First-principles data

| Crystal | System | Theory | Remark | Result |
|---|---|---|---|---|
| 6-layer WSe2 with AbA BcB CaC AbA CaC AbA stacking | sites labeled bottom to top, uppercase for anions and lowercase for cations | HSE06 on r2SCAN+rVV10 geometries | not checked against measurements | VBM at Γ relative to the vacuum level above -5.259 eV; proportion of the valence-band-edge state localised in layer 1 from the bottom 1 %; proportion of the valence-band-edge state localised in layer 2 from the bottom 7 %; proportion of the valence-band-edge state localised in layer 3 from the bottom 24 %; proportion of the valence-band-edge state localised in layer 4 from the bottom 39 %; proportion of the valence-band-edge state localised in layer 5 from the bottom 24 % |
| hydroxylated monoclinic HfO2(-111), with 2.3 terminal OH and 2.3 bridging OH per nm² | band of the antisymmetric Ru-C stretch of CH bonded to two C and Ru (one mode per cell) at the reacting site after the step O-H* + Ru(EtCp)(dmpd) → O-Ru(EtCp)* + Hdmpd (dmpd = 2,4-dimethylpentadienyl), 1.3 nm² cell | rev-vdW-DF2 | not checked against measurements; the product may have lower forms | I_IR per cell (E ⊥ surface) 0.1 km/mol |
| amorphous In-Ga-Zn-O (In:Ga:Zn = 2:1:3) | Zn atom (bonded to 4 O; 2.68 Å from the defect) at interstitial H (charge -1; as a hydroxyl; nearest metals Zn at 2.4 Å, Ga at 2.4 Å, Zn at 2.4 Å, Zn at 2.7 Å and Ga at 3.1 Å) | r2SCAN | not checked against measurements; a learned potential made the glass; it may ionize in a larger cell; metals trap two of the electrons, and in HSE06 such forms are almost never as stable as charge +1; without the cell's charged background, about 0.2 eV higher per unit of positive charge; with the core hole its sign may differ | Zn 1s binding energy shift in the initial-state approximation, relative to the Zn mean in the pristine film -0.31 eV; ΔE_B(Zn 1s, initial state) with respect to the same site in the defect-free cell 0.03 eV |
| amorphous In-Ga oxide (In:Ga = 1:2) | O atom (neighbours Ga at 1.90 Å (which has 4 O), Ga at 2.02 Å (5 O), In at 2.04 Å (4 O); 3.97 Å from the defect) at an O vacancy (charge +2; the missing O was bonded to 3 Ga; nearest metals Ga at 2.1 Å, Ga at 2.4 Å, Ga at 2.5 Å, In at 3.2 Å and Ga at 3.3 Å) | LAK ΔSCF on r2SCAN geometries | not checked against measurements; a learned potential made the glass; without the cell's charged background, about 0.2 eV higher per unit of positive charge | O 1s chemical shift in binding energy, referenced to the average of all O sites in the defect-free film 0.23 eV |
| entrance-channel complex of the gas-phase W(OH)2Br3 + H2O → W(OH)3Br2 + HBr protolysis | S = 1/2 | r2SCAN-D4//ωB97X-D3(BJ) | not checked against measurements; strong spin-orbit coupling is left out | H(298 K) − ΣH(free reactants, 298 K) -71.9 kJ/mol |
| additional bismuth atom in the amorphous Ta40W35Si25 matrix | initially placed in the largest voids and relaxed, averaged over sites | PBEsol on r2SCAN geometries | not checked against measurements; a learned potential made the glass; the glass settled further at some sites | formation energy in the Bi-rich limit (bulk Bi reference) 3.08 eV |
| attack of H3PO4(aq) that breaks the Si–N bond of SiF3-NHSi(OH)3 (a cluster representing silicon nitride) | 3 additional explicit water molecules, 1 M etchant, associative mechanism | LC-ωPBE-D3(BJ)/SMD//B3LYP-D4 | this method missed its lab check | fourth transition-state free energy with respect to infinitely separated reactants (hydrogen transfer, 25 °C) -27.3 kJ/mol; Gibbs free energy of the fourth intermediate (adduct) relative to the separated reactants at 25 °C -26.3 kJ/mol; relative free energy ΔG of the Si–N bond-breaking transition state TS5 at 25 °C (separated reactants taken as zero) 3.5 kJ/mol; Gibbs free energy change from the separated reactants to the product complex at 25 °C -40.7 kJ/mol |
| reaction Cu(acac)2* → Cu(acac)* + acac* on Al-terminated θ-CuAl2(001) precovered with 1.6 acac per nm² | 1.83 nm² cell, acac: acetylacetonate | harmonic transition-state theory on RPBE//rev-vdW-DF2 | the saddle has no imaginary mode on a rigid slab; the surface itself rearranges; the layer rearranges into a higher form than its reference, and a lower one may exist; the saddle is mainly another motion than the bond's breaking; may be too fast, as any rise to the separated fragments isn't counted | log10 of the reactive sticking probability at 300 °C, assuming no blocking by the layer -1.8 |
| near-interface V_O–F defect in an a-Al2O3/ML MoS2 stack | d_int = 1.5 Å (in a-Al2O3, from interface #1) | HISS | one site in one model; not checked against measurements | binding energy with respect to atomic F (positive = exothermic binding), q = +1 → +1 7.62 eV |
| O/Ru(0001) at θ = 1/4 ML, hcp hollow sites, (2×2) | band of the symmetric Pt-C stretch of CH3 bonded to Pt (one mode per cell) at the reacting site after the step Pt(MeCp)Me3 → C9H15Pt* + H* (Pt(MeCp)Me3 dissociates at a C-H bond of the ring's methyl), supercell cross-section 1.0 nm² | r2SCAN+rVV10 | the product may have lower forms | average interatomic distance in the bonds that stretch 2.052 Å; Cartesian harmonic force constant k coupling the two atoms along their bond 10.5 eV/Å² |
| BP (F-43m) at a substitutional Ge doping level of 6.7×10²⁰ cm⁻³ (B-site dopant fraction x = 1.56%) | neutral dopants arranged periodically, fixed undoped r2SCAN cell, without spin-orbit interaction | r2SCAN | not checked against measurements | dopant-induced VB edge shift (host-core reference) -0.018 eV; VBM spectral weight 99 %; proportion of the VBM wavefunction residing on Ge 0.9 %; change in CBM energy due to doping, with the host atom cores as reference -0.070 eV; unfolded weight at the conduction band edge E_c 98 %; atom-projected weight of Ge at the conduction band edge E_C 2.7 % |
| [Ti(H2PO4)(OH)(H2O)4]+ in aqueous media | octahedral, doublet, ligand bound by 1 phosphoryl O, protonated at phosphoryl O ×2; ligand, in any protonation state: phosphate | ωB97M-V/SMD//B3LYP-D4 with 12 explicit outer waters | - | total IAO charge on the outer water molecules 0.54 e |
| O_i near the a-Al2O3/a-SiO2 interface | 0.7 Å into the amorphous SiO2 from interface 2, bonded to 1 Al + 1 Si at charge +1, bonded to 1 Al + 1 Si at charge -2, Fermi level at the VBM of amorphous Al2O3, against O2 molecules | HISS | one site in one model; not checked against measurements | defect formation energy in charge state 0 1.30 eV |
| amorphous In-Ga-Zn-O (In:Ga:Zn = 1:4:1) | O atom (neighbours Ga at 1.84 Å (which has 4 O), Ga at 1.86 Å (4 O), Zn at 2.01 Å (4 O); 2.18 Å from the defect) at an O vacancy (charge +2; the missing O was bonded to 2 Ga and 1 Zn; nearest metals Ga at 2.0 Å, Ga at 2.3 Å, Ga at 2.6 Å, Zn at 2.7 Å and In at 3.4 Å) | LAK with a full core hole on r2SCAN geometries | such values missed their lab check; a learned potential made the glass; includes a lasting rearrangement of the glass | O K-edge onset energy relative to that of the same atom in the defect-free cell -0.48 eV; O K-edge XANES centroid shift (same atom, with defect minus without) -0.32 eV |
| α-quartz SiO2 | complex formed by a Ge substitutional on Si and interstitial H, total spin moment of 0 μB in the +1 charge state and 1 μB in the 0 charge state | HSE06 | it has rearranged away from the named sites; one charge is never the lowest (negative U); such energies were too low in their lab check | vertical optical emission energy, conduction band to defect, charge +1 before capture 0.47 eV; E_abs for electron photoemission to the conduction band from q = 0 (vertical) 6.06 eV; vertical emission energy for radiative hole capture at charge state 0 1.77 eV; vertical optical ionization energy, hole to the valence band, initial charge state +1 7.35 eV |
| M-phase (P21/c) HfO2 (001) film with 6 layers of metal ions and vacuum on both sides | (2×1) surface supercell, unpassivated, 2 Dy_Hf + 1 V_O per 53 Å², dopants in the top cation layer | PBEsol on r2SCAN+rVV10 geometries | not checked against measurements | energy of solution per Dy ion, bixbyite Dy2O3 taken up, monoclinic HfO2 given off -0.272 eV per Dy; change in the vacuum level difference across the slab relative to the undoped slab (surface closer to the dopants minus surface farther away) -0.63 eV |
| dissociation of adsorbed H2 into 2 adsorbed H atoms on Mo(110) at a F precoverage of 10.7 nm⁻² | cell cross-section 1.12 nm^2 | harmonic transition-state theory on r2SCAN+rVV10//rev-vdW-DF2 | the same calculation in rev-vdW-DF2 missed its lab check on clean surfaces' barriers; the layer has a lower arrangement that the search missed; any barrier to entering the layer is left out | log10 of the reactive sticking probability at 300 °C, assuming no blocking by the layer -0.6 |
| decomposition of chemisorbed or physisorbed CHCHCHC to surface-bound CCHCHC and H on Al/Ru-terminated RuAl(110) | - | r2SCAN+rVV10//rev-vdW-DF2 | not checked against measurements; the slab's lower magnetic state isn't used | surface reaction energy ΔE, each adsorbate in its own cell -0.50 eV |
| the aqueous half-reaction [Cu(C2H6O2)(H2O)5]²⁺ + e⁻ ⇌ [Cu(C2H6O2)(H2O)2]⁺ + 3 H2O | ligand, in any protonation state: ethylene glycol | ωB97M-V/C-PCM//B3LYP-D4 with no outer waters and a literature proton hydration energy | the same calculation in ωB97M-V/SMD missed its lab check | standard reduction potential vs. SHE 0.81 V |
| the aqueous cleavage of the Si-N bond of Si(OH)3-NHSi(OH)3 (a cluster model of silicon nitride) by H2F3⁻ | 3 further explicit waters, etchant at 1 mol/L, an alternative to the lowest path found, associative path | ωB97M-V/SMD//B3LYP-D4 | this method missed its lab check; ωB97M-V's Si-N barriers are far below those from measured etch rates | largest free energy barrier at 25 °C measured from the reactants or any preceding minimum 39.2 kJ/mol |
| hexagonal La2O3 (0001), bare before modification, with 3.3 O/nm² substituted by 2 Br each | reaction O(surface) + 2 HBr(g) → 2 Br(surface) + H2O(g), 1.20 nm^2 surface supercell | RPBE//r2SCAN+rVV10 | not checked against measurements; a rebuilt layer, which a real surface needn't reach | mean reaction energy between zero coverage and this coverage -2.35 eV; mean energy of reaction for raising the coverage from 1.7 per nm² to this value -2.80 eV |
| amorphous In-Ga-Zn-O (In:Ga:Zn = 3:1:1) | O atom (bonded to 3 In and 1 Zn; 3.44 Å from the defect) at an O vacancy with one H 3.9 Å away (charge -1; as H on metal; the missing O was bonded to 2 In and 1 Zn; the metals nearest to the vacant site are Ga at 1.1 Å, Zn at 1.8 Å, Zn at 2.0 Å, In at 3.3 Å and Zn at 3.4 Å) | HSE06 on r2SCAN geometries | such values missed their lab check; a learned potential made the glass; it may ionize in a larger cell; metals trap two of the electrons, and in HSE06 such forms are almost never as stable as charge +1 | ¹⁷O quadrupolar coupling constant C_Q -1.93 MHz |
| bare rutile GeO2(110) slab | etch step *GeCl2 + HCl(g) → *GeCl2-Cl + H (on 1 O) (HCl splitting its H-Cl bond; once the site has reacted with 2 HCl), supercell cross-section 1.07 nm² | r2SCAN+rVV10 | sensitive to the slab's thickness; charges from the smooth valence density | overall Bader (AIM) charge on the atoms of gas-phase origin at the TS geometry 0.05 e |
| In-Zn-O in the amorphous phase (In:Zn at. ratio 2:1) | O atom (bonded to 4 In; 2.74 Å from the defect) at an O vacancy (charge 0; the missing O was bonded to 3 In and 1 Zn; nearest metals In at 1.6 Å, In at 2.1 Å, In at 2.4 Å, Zn at 2.7 Å and In at 3.7 Å) | HSE06 on r2SCAN geometries | such values missed their lab check; a learned potential made the glass; it may ionize in a larger cell | ¹⁷O quadrupolar coupling constant C_Q 1.84 MHz |